Simulation summary

At the r²SCAN+rVV10 level, a Ga-for-As substitution (6-fold site) in monoclinic As2Te3 (substituted fraction x = 1/12) (remark: doubtful: two programs disagree under rev-vdW-DF2) shows a lattice constant a of 14.64 Å.
At the r²SCAN+SOC level, Ti3Ge (space group I4/mmm) shows a density of states within about 0.4 eV of the Fermi energy of 1.008 states/eV per atom.
According to GW (G0W0 from HSE06), RbAlF2Cl2 (space group P4/mmm) has a calculated energy gap of 8.8 eV.
At the r²SCAN level, K2LiSb (space group Cmcm) shows a lattice constant a of 10.54 Å, a b-axis length of 8.638 Å and a cell parameter along the c axis of 6.265 Å.
According to PBEsol+SOC, BaUTe4 (space group C2/m) has a density of states within about 0.4 eV of the Fermi energy of 1.019 states/eV per atom, a maximum spin magnetic moment on a single atom of 1.737 μ_B and a largest single-atom μ_orb (magnitude) of 2.822 μ_B.
According to HISS, a neutral O vacancy (next to 1 Zn) in Na2CaZn2O4 (space group C2/m) (27-atom cell) has a calculated maximum gap around the Fermi energy of 2.641 eV and a calculated occupied-unoccupied gap of 2.641 eV.
At the PBEsol level, Ta2NbIn2Se6 (space group R32) shows a bulk elastic modulus of 55 GPa.
At the r²SCAN+rVV10 level, I substituting for Te (site 2 of 2) in a sheet of Mo5S7SeTe2 (16.7% I) shows a total magnetic moment per cell of 1 μ_B and a maximum spin magnetic moment on a single atom of 0.564 μ_B.
According to r²SCAN, Cu3AuInSb (space group R3m) (remark: doubtful: the cell and its end members may not have kept one structure) has an enthalpy of mixing ΔH_mix from the F-43m end members Cu4InSb and Au4InSb of -16.08 meV per atom.
At the HSE06 level, a Zr3Fe(100) slab (space group Cmcm) (thickness t = 6.5 Å) (remark: doubtful: the cells may be in different spin or electronic states, so their differences needn't come from the stated change) shows a density of states within about 0.2 eV of the Fermi energy of 0.613 states/eV per atom.
At the PBEsol level, SrMg2Ag4 (space group I4/mmm) shows a cell volume per atom of 21 Å³/atom.
According to SevenNet-0 (machine-learned potential), Ti3NbNiCu3 (space group Pmm2) has a bulk elastic modulus of 165 GPa.
According to BLYP+D3(BJ), Cs2NH5 (space group Cm) (remark: doubtful: it relaxed to a cell whose proportions differ from the given one's by over 8%) has an electron effective mass of 0.86 m_e.
According to rev-vdW-DF2, Mo2STeSe2 (space group Pm) has a density of states within about 0.4 eV of the Fermi energy of 0.354 states/eV per atom and an enthalpy of mixing ΔH_mix from the Pm end members Mo2STe3 and Mo2SSe3 of -13.00 meV per atom.
According to HSE06, a Sr2Ti2As2OF2(100) slab (space group I4/mmm) (thickness t = 6.0 Å) (remark: doubtful: this k-mesh is coarse for a metal) has a WF of 3.1 eV.
According to LC-ωPBE, a neutral Cl vacancy in TlGeVCl6 (space group P312) (27-atom supercell) has a calculated occupied-unoccupied gap of 5.832 eV, a total magnetic moment per cell of 7 μ_B and a maximum spin magnetic moment on a single atom of 2.578 μ_B.